Calculated properties

- ZnO in P63mc, Sn on Zn's site at the perfect basal screw dislocation, Burgers vector 1/3⟨11-20⟩, line along ⟨11-20⟩, core structure: shuffle set, in the middle of a six-membered ring, one defect per 12.9 Å of line: r²SCAN (remark: this method missed its lab check in Si; the core shifts or is rebuilt, so it depends on the defects' spacing) binding energy to the dislocation (positive if they attract, charge +2) 0.42 eV
- (10-10) slab in vacuum with 6 cation layers cleaved from bulk wurtzite AlN (space group P6_3mc), 3×2 cell, bare, doped with 1 Lu for Al per 92 Å² cell, dopants in the second cation layer: r²SCAN+rVV10 (remark: this method missed its lab check) segregation energy from the film's middle (negative if favorable) -0.259 eV per Lu
- the intermediate in the aqueous cleavage of the Si-F bond of Si(OH)3-F by OH⁻, 4 further explicit waters, etchant at 1 mol/L, associative path; at this point: adduct: B3LYP-D4/C-PCM Si-F distance (bond to the leaving group) 1.767 Å
- VOCl3 + HCOOH → VO(HCOO)Cl2 + HCl (gas-phase protonolysis): CCSD(T)//ωB97X-D3(BJ) (remark: the same calculation in ωB97M-V missed its lab check on transition metals' reaction enthalpies) reaction enthalpy at 298 K 17.2 kJ/mol
- tetragonal (P42/nmc) Hf0.5Zr0.5O2 with Y on 12.5% of the cation sites and F on 6.25% of the anion sites, stress-free, one quasi-random Hf14Zr14Y4O60F4 cell: r²SCAN+rVV10 (remark: not checked against measurements) calculated band gap (counting any defect levels) 4.7 eV
- amine-functionalized monoclinic HfO2(001) (3.8 bridging NH2 per nm², 3.8 bridging OH per nm²), band of the symmetric N-H stretch of weakly hydrogen-bonded NH2 bonded to two Hf (one mode per cell) at the reacting site after the step N-H* + MoO2Cl2 → N-MoO2Cl* + HCl, 1.1 nm² cell: rev-vdW-DF2 (remark: such values missed their lab check in r2SCAN+rVV10; the product may have lower forms) harmonic wavenumber 3347 cm-1
- AlRu in Pm-3m, La-for-Ru substitution (La(Ru)): r²SCAN (remark: not checked against measurements) solution energy (against bulk La and bulk Ru) 2.95 eV
- amorphous In-Zn oxide (In:Zn = 1:2), metal with a share of the trapped electrons at an O vacancy holding one H (charge -1; with two electrons trapped on metals): LAK on r²SCAN geometries (remark: such values missed their lab check; a learned potential made the glass; most sites may ionize in a larger cell; some sites include a lasting rearrangement of the glass; most sites are probably less stable than at charge +1) size of the quadrupole coupling C_Q of ⁶⁷Zn (mean over 19 sites where that is Zn) 22.5 MHz, size of the quadrupole coupling C_Q of ⁶⁷Zn (lowest of 19 sites where that is Zn) 7.0 MHz, size of the quadrupole coupling C_Q of ⁶⁷Zn (highest of 19 sites where that is Zn) 47.0 MHz, scatter (1σ) of the size of the quadrupole coupling C_Q of ⁶⁷Zn (over 19 sites where that is Zn) 12.6 MHz, size of the quadrupole coupling C_Q of ⁶⁷Zn (mean over the 4 sites where it's bonded to 2 O) 43.4 MHz, size of the quadrupole coupling C_Q of ⁶⁷Zn (mean over the 15 sites where it's bonded to 3 O) 16.9 MHz